First-principles data

r²SCAN run on wurtzite zinc(II) selenide in P63mc, No. 186 finished: calculated band gap = 1.92 eV [experiment: band gap = 2.79 eV (wurtzite, 300 K, direct, light polarized normal to c, photoconductivity)]
HSE06 run on ZrPdAl2 in Cmcm, No. 63 (remark: doubtful: it includes the strain energy of another functional's geometry) finished: energy of formation = -0.85 eV per atom
AM05 run on ordered W0.5Mo0.5Al in Pm, No. 6 (remark: doubtful: it includes the strain energy of another functional's geometry) finished: energy of formation = -0.07 eV per atom
MACE-MPA-0 (machine-learned potential) run on ordered Mg1.5Zn0.5SiO4 in Cm, No. 8, +3% uniaxial strain along [001], other dimensions held finished: energy relative to the unstrained cell = 7.803 meV/atom, uniaxial stress, positive in tension = 8.822 GPa
r²SCAN run on Cs2TaSCl5 in I4mm, No. 107 finished: hole mass (harmonic mean over directions) = 2.124 m_e
r²SCAN run on YHf2Ir2 in Fmmm, No. 69 finished: calculated band gap = 0.00 eV
SevenNet-0 (machine-learned potential) run on NiAs-type vanadium monosulfide in P63/mmc, No. 194 finished: energy of formation = -0.87 eV per atom [experiment: formation enthalpy = -188 kJ/mol (B8, 298 K)]
PBEsol run on Heusler TiNi2In (remark: without LO-TO splitting) finished: top optical phonon = 223 cm⁻¹